[rev-vdW-DF2] CO adsorbed on Mo(110) precovered with 2.3 acac per nm², 1.75 nm² cell, acac: acetylacetonate (remark: the layer has a lower arrangement that the search missed): nearest-neighbour C_ads–Mo_surf distance = 2.00 Å, d_C–O of the adsorbed species = 1.19 Å